We ran DFT (PBE) on BaCu2SnSe4 (space group Ama2) and found that its ΔH_f is -0.75 eV atom⁻¹.
When CrTi2O5 (space group C2/m, No. 12) is calculated with r2SCAN+U, the ΔH_f is -2.93 eV atom⁻¹.
We ran DFT (PBE) on TiTaOs2 (space group Cmmm) and found that its ΔH_f is -0.49 eV atom⁻¹.
We ran DFT (PBE) on Ti3Re3Si2B (space group P-62m) and found that its ΔH_f is -0.73 eV atom⁻¹.
When CsTlY2Te4 (space group R-3m, No. 166) is calculated with r2SCAN+rVV10, the ΔH_f is -1.46 eV atom⁻¹.
We ran r2SCAN+rVV10 on SnBr2 (space group Pnma) and found that its ΔH_f is -0.82 eV atom⁻¹. Measurements on it find a formation enthalpy of -266.3 kJ/mol (298 K).
We ran r2SCAN meta-GGA on KCuH2 (space group I-42d, No. 122) and found that its ΔH_f is -0.15 eV atom⁻¹.
We ran r2SCAN meta-GGA on Li2BeTiO4 (space group C2221, No. 20) and found that its ΔH_f is -2.83 eV atom⁻¹.
We ran r2SCAN meta-GGA on Ca2PCl (space group R-3m, No. 166) and found that its ΔH_f is -1.93 eV atom⁻¹.
We ran DFT (PBE) on Pb3SnO2F4 (space group P21/m) and found that its ΔH_f is -1.87 eV atom⁻¹.
We ran r2SCAN+U on Cs6FeMo2O10 (space group P-1) and found that its ΔH_f is -1.96 eV atom⁻¹.
When InCl3 (space group R-3c, No. 167) (no spin) is calculated with r2SCAN meta-GGA, the ΔH_f is -1.32 eV atom⁻¹. As measured, InCl3 (C2/m) has a formation enthalpy of -128.4 kcal/mol (298 K).
We ran r2SCAN+rVV10 on Hf4TaNb3O18 (space group P1) (no spin) and found that its ΔH_f is -3.39 eV atom⁻¹.
When Na2Fe5O7 (space group C2, No. 5) is calculated with r2SCAN meta-GGA, the ΔH_f is -1.54 eV atom⁻¹.
When Rb2HgF4 (space group I4/mmm) is calculated with r2SCAN meta-GGA, the ΔH_f is -2.38 eV atom⁻¹.
When LaO(NO3) (space group Pmmn, No. 59) is calculated with r2SCAN+D4, the ΔH_f is -1.84 eV atom⁻¹.